Formula & Space group & Theory & Result \\
\hline
C$_{10}$H$_{10}$Cl$_{4}$OTi$_{2}$ & P2$_{1}$/c & r²SCAN+rVV10 & E above hull 128 meV per atom; cohesion energy 4.97 eV atom⁻¹; mass per unit volume 1.80 g/cm³ \\
Cu$_{2}$SrGeS$_{4}$ & C2 & DFT (r2SCAN) & C$_{46}$ -3.3 GPa \\
In$_{2}$IrRhLa$_{6}$ & R$\bar{3}$ & DFT (r2SCAN) & (ρλ)_max (worst transport axis) 24.9 ×10⁻¹⁶ Ω m² \\
K2AgSrCl5 & Cmc21 & r²SCAN+rVV10 & mean K Bader volume 21.1 Å³; mean Ag Bader volume 22.5 Å³; mean Sr Bader volume 18.5 Å³; mean Cl Bader volume 32.9 Å³ \\